[r²SCAN+U] Cs2CoSiO4 in Cmc2_1, #36: energy of formation = -2.3 eV/atom